Calculated properties

## aqueous F⁻/NH₄⁺ cleavage of the Ge–Ge bond in GeH₂(OH)–GeH₃, a cluster model for germanium, extra explicit H2O: 3, etchant: 1 mol/L, preassociated, mechanism: associative
ωB97M-V/SMD//B3LYP-D4 results
remark: this method missed its lab check; ωB97M-V's barriers for Ge and SiGe are far above those from measured etch rates
gas-phase electronic part of the Gibbs energy barrier at 25 °C: 37.6 kJ/mol
continuum solvation part of the Gibbs energy barrier at 25 °C: 45.6 kJ/mol
zero-point part of the Gibbs energy barrier at 25 °C: -9.4 kJ/mol
thermal enthalpy part of the Gibbs energy barrier at 25 °C: 0.4 kJ/mol
entropic (-TΔS) part of the Gibbs energy barrier at 25 °C: 51.4 kJ/mol

## amorphous Ga-Zn-O with Ga:Zn = 1:1, O atom (of a hydroxyl; neighbours Ga at 1.90 Å (which has 4 O), Zn at 2.14 Å (4 O), Zn at 2.33 Å (4 O); H at 0.989 Å; 0.99 Å from the defect) at interstitial H (charge +1; as a hydroxyl; nearest metals Ga at 2.4 Å, Ga at 2.6 Å, Zn at 2.6 Å, Zn at 2.6 Å and Zn at 2.6 Å), smeared by 1 eV, energy axis anchored to the peak position measured for ZnO
r²SCAN with a full core hole results
remark: such values missed their lab check; a learned potential made the glass; includes a lasting rearrangement of the glass
onset of the O K-edge absorption (where the cross-section reaches 0.25 Mb): 533.69 eV
centroid of the O K-edge absorption (over 528 to 548 eV): 539.51 eV
peak energy of the O K-edge absorption (1st of 2 peaks): 535.7 eV
peak energy of the O K-edge absorption (2nd of 2 peaks): 538.4 eV

## hexafluoroacetylacetone (enol) adsorbed on fluorinated bixbyite In2O3(111), with 3.4 bridging F per nm², 0.56 intact molecules per nm²
r²SCAN+rVV10 results
remark: at best metastable, as a reacted form is lower in r2SCAN+rVV10; a bond of the surface opens
shortest bond from adsorbate C to surface In: 2.33 Å
shortest bond from adsorbate O to surface In: 2.23 Å
shortest bond from adsorbate C to surface O: 1.40 Å
largest change in C-C bond length on adsorption: 0.150 Å
largest change in C-O bond length on adsorption: 0.112 Å
largest change in C-F bond length on adsorption: 0.021 Å

## non-crystalline Ga₂O₃, Ga atom (bonded to 5 O; 3.77 Å from the defect) at an O vacancy holding one H (charge -1; as H on metal; the missing O was bonded to 3 Ga; nearest metals Ga at 1.7 Å, Ga at 1.9 Å, Ga at 2.1 Å, Ga at 3.1 Å and Ga at 3.3 Å)
r2SCAN results
remark: not checked against measurements; a learned potential made the glass; metals trap two of the electrons; includes a lasting rearrangement of the glass; without the cell's charged background, about 0.2 eV higher per unit of positive charge; with the core hole its sign may differ
initial-state Ga 1s binding-energy shift (relative to its element's mean in the defect-free film): 0.42 eV
initial-state Ga 1s binding-energy shift (relative to the same atom without the defect): 0.04 eV

## second transition state in the aqueous cleavage of the Ga-O bond of Ga(OH)2(H2O)-OSi(OH)3 (a cluster model of a silicate of Ga) by HF with H3O⁺, 3 further explicit waters, etchant at 1 mol/L, its parts already together, a path on which the metal first binds the new group; at this point: H transfer
B3LYP-D4/C-PCM results
magnitude of the imaginary frequency: 585 cm-1

## amorphous In-Zn oxide (In:Zn = 1:1), O atom (neighbours Zn at 1.99 Å (which has 4 O), Zn at 2.05 Å (4 O), Zn at 2.06 Å (4 O), In at 2.26 Å (5 O)), defect-free, quenched sample 6, 1 eV broadening, energy scale calibrated to ZnO's measured peak
r²SCAN with a full core hole results
remark: not checked against measurements; a learned potential made the glass
peak cross-section of the O K-edge absorption (1st of 3 peaks): 1.14 Mb
peak cross-section of the O K-edge absorption (2nd of 3 peaks): 0.76 Mb
peak cross-section of the O K-edge absorption (3rd of 3 peaks): 0.59 Mb

## OH/H-terminated Si₀.₅Ge₀.₅(100) (OH on dimer Si, H on dimer Ge, on alternate sides of the row), etch step (*Ge)(*GeH)(*Si)Si(OH) + HF(g) + HF(g) → (*Ge)(*GeH)(*Si)SiF + HF(g) + H2O(g) (HF replacing OH, with a second HF as the proton's relay), four-coordinate silicon site, initial bond distances 1.66 Å to oxygen, 2.37 Å to silicon, 2.39 and 2.46 Å to germanium, 1.22 nm² cell
transition-state theory on RPBE//r²SCAN+rVV10 results
remark: r2SCAN+rVV10 missed its lab check on barriers; one random arrangement of the alloy
log10 of the rate constant of crossing the barrier in s⁻¹ (from the adsorbed state, 25 °C): -2.6
log10 of the rate constant of crossing the barrier in s⁻¹ (from the adsorbed state, 250 °C): 3.5
log10 of the rate constant of crossing the barrier in s⁻¹ (from the adsorbed state, 600 °C): 6.6

## glassy MgAl₂O₄, reaction Al-O + HF → Al-F + H-O of one molecule with one Al-O bond, one scissile bond (1.76 Å, chosen for a low TS), attacked Al center bound to 4 O, leaving-group O to 2 Al and 1 Mg at 109° and 151° to the scissile bond
PBE0-D3(BJ) on r²SCAN+rVV10 geometries results
remark: a learned potential made the glass; the attacked bond doesn't fully break
calculated gap of the cell at Γ (in the product): 6.08 eV

## germanium (100) surface (2×1) whose dimers each carry one hydrogen atom and one OH group, with all the groups on the same side of the row, Al atom (in C2H6Al; bonded to 2 C, and to 2 O of the surface) of the adsorbed product of the step O-H* + AlMe3 → O-AlMe2* + CH4, 0.78 nm⁻² coverage
r²SCAN on r²SCAN+rVV10 geometries results
remark: the product may have lower forms
Bader charge of Al (ground state): 2.37 e
Bader charge of Al (with the core hole, counting its charge): 2.58 e
adsorbate's gain of Bader electrons with the core hole (which overstates the charge transfer): 0.27

## amorphous In-Ga-Zn-O (In:Ga:Zn = 5:1:6), O atom (bonded to 1 In and 3 Zn at 1.99 to 2.17 Å), pristine structure from quench run 6
r²SCAN with semicore states results
remark: such values missed their lab check; a learned potential made the glass
quadrupole coupling C_Q of ¹⁷O: -5.10 MHz

## sapphire (alumina), C incorporated on the O sublattice, neutral defect with 2 unpaired electrons, directionally averaged
r²SCAN + T-matrix and Boltzmann transport results
remark: this method missed its lab check; leaves out scattering by the defect's spin or reorientation
threshold defect concentration (lowering the lattice thermal conductivity at 300 K by 10%): 1.8e+20 cm⁻³

## HCl-adsorbed hydroxylated hexagonal La₂O₃(0001) (5.0 HCl nm⁻², rearranged OH termination), 1.20 nm² slab cell
r²SCAN+rVV10 results
remark: a rebuilt layer, which a real surface needn't reach
mean Bader charge before the modification (lifted surface O bonded to 1 H of the added atoms): -1.36 e
mean Bader charge after the modification (lifted surface O bonded to 1 H of the added atoms): -1.31 e
mean length of the intact back bonds to La before the modification (lifted surface O bonded to 1 H of the added atoms): 2.378 Å
mean length of the intact back bonds to La after the modification (lifted surface O bonded to 1 H of the added atoms): 2.608 Å

## initially bare Cu(100), after adsorbing 1.0 F per nm², reaction 1/2 F2(g) → F(surface), 1.01 nm² cell
RPBE//r²SCAN+rVV10 results
remark: r2SCAN+rVV10 missed its lab check
mean reaction energy (from zero up to this coverage): -2.67 eV

## monoclinic hafnium oxide, defect pair of Ta incorporated on the Hf sublattice and Sc incorporated on the Hf sublattice, charge +1, spin 1/2, about C1 symmetry, nucleus: Ta with 7 O at 1.94 to 2.23 Å, part of the defect, 5.35 Å from the atom with the most spin
DD-PBE0 on HSE06 geometries results
net spin on the atom (in its Voronoi cell): 0.000 electrons

## α-cristobalite SiO₂(101) surface with 4.9 single silanol groups per nm², band of the Hf-O stretch of OH bonded to Hf (mixed with the bend of OH bonded to Hf; the 3rd highest in wavenumber of 3 such; 2 modes per cell) at the reacting site before the step Hf-O-H* + TiCl4 → Hf-O-TiCl3* + HCl (earlier: HfCl4 binds at O-H and loses Cl as HCl, then H2O replaces the grafted group's Cl with OH, releasing HCl (three times)), 1.6 nm² per periodic cell
PBEsol results
mean length of the stretching bonds: 2.028 Å

## gaseous GeF4(py), name: tetrafluoro(pyridine)germanium
G0W0@ωB97X-D3(BJ)//ωB97X-D3(BJ) results
binding energy of occupied level 13 (counted from the highest, with levels of like energy grouped): 16.3 eV
binding energy of occupied level 14 (counted from the highest, with levels of like energy grouped): 16.7 eV
binding energy of occupied level 15 (counted from the highest, with levels of like energy grouped): 16.7 eV
binding energy of occupied level 16 (counted from the highest, with levels of like energy grouped): 17.4 eV
binding energy of occupied level 17 (counted from the highest, with levels of like energy grouped): 17.6 eV
binding energy of occupied level 18 (counted from the highest, with levels of like energy grouped): 19.0 eV

## vapor-phase conversion of PtCl₂(CO)₂ to Pt(CH₃N(CH₃)NH)Cl(CO)₂ by protonolysis with (CH₃)₂NNH₂ (byproduct HCl)
transition-state theory with Eckart tunneling on PW6B95-D3(BJ)//ωB97X-D3(BJ) results
remark: the same calculation in ωB97M-V missed its lab check on rates
log10 of the rate constant in cm³ molecule⁻¹ s⁻¹ (100 °C, high-pressure limit): -35.3
log10 of the rate constant in cm³ molecule⁻¹ s⁻¹ (200 °C, high-pressure limit): -31.2
log10 of the rate constant in cm³ molecule⁻¹ s⁻¹ (300 °C, high-pressure limit): -28.5
log10 of the rate constant in cm³ molecule⁻¹ s⁻¹ (400 °C, high-pressure limit): -26.6

## Re (rhenium) [No. 194], (101̄0) slab, slab thickness 16.7 Å, relaxed 1×1 surface cell, interlayer spacing at the cut 1.59 Å, Re at a depth of 2.26 Å from the outermost atom
r2SCAN results
remark: in r2SCAN the structure is unstable, or nearly so, even before it's strained
outward displacement from the bulk site: -0.01 Å
lateral displacement from the bulk site: 0.00 Å
Bader charge: 0.09 e
shortest Re-Re distance: 2.643 Å

## ScAl [No. 221], isolated [111] nanowire with a diameter of 0.77 nm, made, wire stoichiometry Al₇Sc₇, 14 atoms in the 1D unit cell, temperature 300 K, axial current flow
PBEsol on rescaled r²SCAN geometries results
remark: not checked against measurements; partly reconstructed from the ideal cut; very sensitive to the Fermi level
ballistic conductance: 2.30 G₀
ballistic conductance per cross-sectional area: 0.394 ×10¹⁵ S/m²
ratio to the bulk's ballistic conductance per area: 1.05
ratio to the bulk's conductivity (at the same constant relaxation time): 0.662
share of the ballistic conductance in the majority spin channel: 47 %

## near-interface Si dangling bond with two Si and one Ge back-bonds at SiO₂ on Si-strained Si₀.₇₅Ge₀.₂₅(110), 0.8 Å into the Si0.75Ge0.25 from interface 2, total charge +1, reaction: Si-H + H in a bond of the channel → bare Si + H2
HISS results
remark: one path at one site in one model; an end point may not be fully relaxed; the path dips below its end; the reactants have a lower arrangement; the same calculation in HSE06 missed its lab check
reaction energy (final less initial state): 0.26 eV

## TiC (titanium carbide) [No. 225], bismuth impurity atoms dissolved, chemical-potential range limited by precipitation of the pure elements or by vacancies forming spontaneously, without other compounds as competing phases
RPBE on r²SCAN geometries results
remark: the same calculation in r2SCAN missed its lab check; this route is in doubt
equilibrium activation energy of diffusion by Ti vacancies, from its most stable site (Ti-rich): 7.04 eV
equilibrium activation energy of diffusion by Ti vacancies, from its most stable site (C-rich): 5.94 eV

## amorphous In-Ga-O with In:Ga = 2:1, H atom (neighbours Ga at 1.53 Å (which has 3 O); nearest O at 2.59 and 2.63 Å) at interstitial H (charge -1; as H on metal; nearest metals Ga at 1.5 Å, In at 2.5 Å, Ga at 2.6 Å, Ga at 3.1 Å and In at 3.4 Å)
r2SCAN results
remark: such values missed their lab check, which had only other elements; a learned potential made the glass; usually not the lowest form at this charge; includes a lasting rearrangement of the glass
quadrupole coupling C_Q of ²H: 0.084 MHz
field-gradient asymmetry η: 0.08

## amorphous In-Zn-O with In:Zn = 5:1, Zn atom (bonded to 4 O; 3.44 Å from the defect) at interstitial H (charge +1; as a hydroxyl; nearest metals Zn at 2.5 Å, In at 2.6 Å, In at 2.6 Å, In at 3.0 Å and Zn at 3.2 Å)
r2SCAN results
remark: such values missed their lab check; a learned potential made the glass
quadrupole coupling C_Q of ⁶⁷Zn: 22.7 MHz
field-gradient asymmetry η: 0.42

## first intermediate in the aqueous cleavage of the Si-N bond of Si(CH3)(NH2)2-NHSiH3 (a cluster model of SiCN) by HO2⁻ (keeping its O-O bond), 3 further explicit waters, etchant at 1 mol/L, associative path; at this point: adduct
ωB97M-V/SMD//B3LYP-D4 results
Si-N Wiberg bond order (bond to the leaving group): 0.73
intrinsic atomic orbital charge on the central Si: 1.63 e
intrinsic atomic orbital charge on the leaving N: -1.17 e
Si-O Wiberg bond order (new bond): 0.34

## amorphous In-Ga-Zn-O (In:Ga:Zn = 3:1:1), O atom (bonded to 3 In and 1 Zn; 3.08 Å from the defect) at an O vacancy (charge +2; the missing O was bonded to 3 In; nearest metals In at 2.2 Å, In at 2.5 Å, In at 3.1 Å, Ga at 3.5 Å and In at 3.5 Å)
r2SCAN results
remark: not checked against measurements; a learned potential made the glass; without the cell's charged background, about 0.2 eV higher per unit of positive charge; with the core hole its sign may differ
initial-state O 1s binding-energy shift (relative to its element's mean in the defect-free film): 0.55 eV
initial-state O 1s binding-energy shift (relative to the same atom without the defect): 0.17 eV

## MFM capacitor at V = 0 (film: Pca21 Hf₀.₅Zr₀.₅O₂ (001), both electrodes: TiN (111) with N termination), 8 cation layers, ordered alloy, rock-salt TiN pseudomorphic to the film, abrupt, single domain, P = 0 for cubic fluorite, 1/2 O vacancy per outermost top-interface cation, P pointing at the top interface
r²SCAN+rVV10 results
remark: not checked against measurements; an electrode reconstructed; an electrode reconstructed in the reference capacitor; includes any change in the interface's reconstruction
energy change from the stoichiometric interface (relative to O2 at 0 K, uncorrected): 2.49 eV per O removed

## O vacancy complexed with added hydrogen near the interface of a HfSiO₄ film with its Si(001) substrate, a-HfSiO₄, 0.4 Å from interface 1 = upper Si(001) surface in contact with HfSiO₄
HISS results
remark: one site in one model; a lower structure may be missing; not checked against measurements
binding energy (positive if bound) relative to a free H atom (Fermi level at the VBM of Si): 3.17 eV

## amorphous In-Ga-Zn oxide (In:Ga:Zn = 2:1:3), O atom (neighbours Ga at 1.89 Å (which has 4 O), Zn at 2.07 Å (5 O), Zn at 2.09 Å (4 O), In at 2.20 Å (6 O)), defect-free, quenched sample 5, 1 eV broadening, energy scale calibrated to ZnO's measured peak
r²SCAN with half a core hole results
remark: not checked against measurements; a learned potential made the glass
peak cross-section of the O K-edge absorption (1st of 2 peaks): 1.12 Mb
peak cross-section of the O K-edge absorption (2nd of 2 peaks): 1.09 Mb

## nitrogen vacancy with an added hydrogen atom near the interface of Si₃N₄ deposited on the polar faces of GaN, Si₃N₄/GaN interface 2, nitrogen-polar (0001̄) orientation of the GaN, 6.0 Å into the GaN
r2SCAN results
remark: one site in one model; shallow levels aren't counted; the passivant doesn't stay bonded at the defect
stable charge with the Fermi level at the VBM of GaN: 2 e
stable charge with the Fermi level at the CBM of GaN: 0.00 e

## hexagonal gallium nitride, interstitial Mo atom, charge +3, spin 3/2, about Cs symmetry, nucleus: Ga with 4 N at 1.93 to 2.00 Å, 3.68 Å from the atom with the most spin, mean of 2 alike
PBEsol on HSE06 geometries results
quadrupole coupling eQVzz/h of ⁶⁹Ga: 14.8 MHz
net spin on the atom (in its Voronoi cell): 0.012 electrons

## MoO2(acac)2 adsorbed on Mo(110) precovered with 4.6 NH per nm², 1.75 nm² cell, acac: acetylacetonate
rev-vdW-DF2 results
shortest bond from adsorbate Mo to surface Mo: 2.58 Å
shortest bond from adsorbate C to surface Mo: 2.27 Å
shortest bond from adsorbate O to surface Mo: 2.04 Å
longest C-C bond length within the adsorbate: 1.53 Å
longest Mo-O bond length within the adsorbate: 2.15 Å
longest C-O bond length within the adsorbate: 1.44 Å

## wurtzite aluminum nitride [No. 186], defect pair of Mg incorporated on the Al sublattice and Ge incorporated on the Al sublattice, charge -1, spin 1/2, about C1 symmetry, nucleus: N with 3 Al at 1.86 to 1.88 Å and 1 Ge at 1.99 Å, 1.99 Å from the atom with the most spin
PBEsol on HSE06 geometries results
remark: this charge is never the stable one
isotropic ¹⁴N hyperfine coupling a: 68.3 MHz
axial ¹⁴N hyperfine coupling b (A∥ = a + 2b): 5.55 MHz
quadrupole coupling eQVzz/h of ¹⁴N: 1.39 MHz
net spin on the atom (in its Voronoi cell): 0.132 electrons